First-principles data

- Ba4Mn3ScO12 [R-3m]: r2SCAN+U (remark: without LO-TO splitting) highest optical phonon frequency at Γ 717 1/cm
- antiperovskite Sr3GeO [Pnma]: r2SCAN+rVV10 and r2SCAN average energy of the polar longitudinal-optic modes 25 meV
- tetragonal LaAuSb2 [P4/nmm]: r2SCAN resistivity at 300 K with current parallel to a 25 uOhm cm, ρc(300 K) 250 uOhm cm
- CaHfS3 [Pnma]: r2SCAN+SOC undoped electrical conductivity over relaxation time along the a axis at 900 K 0.00012 ×10¹⁸ per Ω m s, b-axis electrical conductivity per relaxation time σ/τ of the undoped material at 900 K 0.00014 ×10¹⁸ per Ω m s, σc/τ (undoped, 900 K) 9.7e-05 ×10¹⁸ per Ω m s
- rhombohedral AlSnSe [R-3m], n-type carriers: r2SCAN+SOC (remark: The undoped crystal's own electrons and holes change the coefficient by 10 μV/K or more up to 10²¹ per cm³ at 300 K, up to 10²¹ at 600 K and up to 10²¹ at 900 K, and the second set's often at heavier doping and lower temperature too. Those values, of which some even have their sign reversed, hang on the overlap, and on giving electrons and holes the same relaxation time. r2SCAN can close a real gap. HSE06 gives these bands no gap) thermopower S with 1e+18 carriers/cm³ at 600 K -21 μV K⁻¹, thermopower S with 1e+19 carriers/cm³ at 600 K -22 μV K⁻¹, thermopower S with 1e+20 carriers/cm³ at 600 K -25 μV K⁻¹, thermopower S with 1e+21 carriers/cm³ at 600 K -55 μV K⁻¹
- trigonal Sc2GaF9 [P-3m1], n-type carriers: HSE06+SOC (remark: The electrons are so heavy that they may hop rather than move in bands, which the calculation assumes) thermopower S with 1e+18 carriers/cm³ at 900 K -912 μV K⁻¹, thermopower S with 1e+19 carriers/cm³ at 900 K -713 μV K⁻¹, thermopower S with 1e+20 carriers/cm³ at 900 K -515 μV K⁻¹, thermopower S with 1e+21 carriers/cm³ at 900 K -315 μV K⁻¹
- triclinic BaFeSn2F8 [P-1]: r2SCAN+U and HSE06 ion-clamped dielectric constant 2.86, ionic contribution to the dielectric constant 11.2, RI 1.69, Δn 0.066, sub-gap reflectivity R 0.066, electronic polarizability 17.8 Å³ per formula unit
- alpha-Bi2O2(SeO3) [Aem2], holes: HSE06+SOC thermopower S with 1e+18 carriers/cm³ at 300 K 611 μV K⁻¹, thermopower S with 1e+19 carriers/cm³ at 300 K 413 μV K⁻¹, thermopower S with 1e+20 carriers/cm³ at 300 K 217 μV K⁻¹, thermopower S with 1e+21 carriers/cm³ at 300 K 47 μV K⁻¹